Computed values

We ran r²SCAN on tetragonal NbO(PO4) and found that its vibrational free energy at 50 K is 91 meV per atom, its vibrational free energy at 100 K is 90 meV per atom, its vibrational free energy at 200 K is 83 meV per atom, its vibrational free energy at 298 K is 70 meV per atom, its vibrational free energy at 600 K is -1 meV per atom and its vibrational free energy at 1000 K is -148 meV per atom.
When PdCrSbO6 [P42nm, No. 102] is calculated with r2SCAN+U, the vibrational free energy at 50 K is 77 meV per atom, the vibrational free energy at 100 K is 76 meV per atom, the vibrational free energy at 200 K is 70 meV per atom, the vibrational free energy at 298 K is 57 meV per atom, the vibrational free energy at 600 K is -16 meV per atom and the vibrational free energy at 1000 K is -167 meV per atom.
We ran r²SCAN on TiTa3C4 [Pm-3m] and found that its vibrational free energy at 50 K is 72 meV per atom, its vibrational free energy at 100 K is 71 meV per atom, its vibrational free energy at 200 K is 61 meV per atom, its vibrational free energy at 298 K is 45 meV per atom, its vibrational free energy at 600 K is -38 meV per atom and its vibrational free energy at 1000 K is -204 meV per atom.
When HfPN3 [C2/c, No. 15] is calculated with r²SCAN, the vibrational free energy at 50 K is 95 meV per atom, the vibrational free energy at 100 K is 94 meV per atom, the vibrational free energy at 200 K is 87 meV per atom, the vibrational free energy at 298 K is 75 meV per atom, the vibrational free energy at 600 K is 8 meV per atom and the vibrational free energy at 1000 K is -133 meV per atom.
When HfGeSe [P4/nmm, No. 129] is calculated with r²SCAN, the vibrational free energy at 50 K is 29 meV per atom, the vibrational free energy at 100 K is 26 meV per atom, the vibrational free energy at 200 K is 7 meV per atom, the vibrational free energy at 298 K is -23 meV per atom, the vibrational free energy at 600 K is -157 meV per atom and the vibrational free energy at 1000 K is -396 meV per atom.
When scheelite-type AgReO4 is calculated with r²SCAN, the vibrational free energy at 50 K is 64 meV per atom, the vibrational free energy at 100 K is 59 meV per atom, the vibrational free energy at 200 K is 43 meV per atom, the vibrational free energy at 298 K is 18 meV per atom, the vibrational free energy at 600 K is -94 meV per atom and the vibrational free energy at 1000 K is -297 meV per atom.
We ran r²SCAN on BaMo3Se3 (barium molybdenum selenide) [P63/m, No. 176] and found that its vibrational free energy at 50 K is 29 meV per atom, its vibrational free energy at 100 K is 25 meV per atom, its vibrational free energy at 200 K is 5 meV per atom, its vibrational free energy at 298 K is -26 meV per atom, its vibrational free energy at 600 K is -164 meV per atom and its vibrational free energy at 1000 K is -407 meV per atom.
When NaMgF3 [Pnma] is calculated with r²SCAN, the vibrational free energy at 50 K is 52 meV per atom, the vibrational free energy at 100 K is 51 meV per atom, the vibrational free energy at 200 K is 40 meV per atom, the vibrational free energy at 298 K is 21 meV per atom, the vibrational free energy at 600 K is -76 meV per atom and the vibrational free energy at 1000 K is -262 meV per atom.